Simulation summary

| Formula | Space group | Case | Method | Remark | Result |
|---|---|---|---|---|---|
| diamond cubic Si | Fd-3m | In on Si's site next to Se on Si's site, charge 0, spin 1/2, about C3v symmetry, nucleus: In with 3 Si at 2.51 Å and 1 Se at 2.74 Å, part of the defect, 4.12 Å from the atom with the most spin | r2SCAN on HSE06 geometries | probably depends on the cell's size | net unpaired spin inside the atomic Voronoi polyhedron 0.016 electrons |
| monoclinic HfO2 | P21/c, monoclinic | complex formed by Ca incorporated on the Hf sublattice and a missing O atom, charge +1, spin 1/2, on the O site with 3 Hf at a mean 2.08 Å, about C1 symmetry, nucleus: O with 4 Hf at 2.14 to 2.24 Å, 2.71 Å from the atom with the most spin | r2SCAN on HSE06 geometries | this charge is never the stable one | ¹⁷O C_Q -0.83 MHz; net unpaired spin inside the atomic Voronoi polyhedron 0.022 electrons |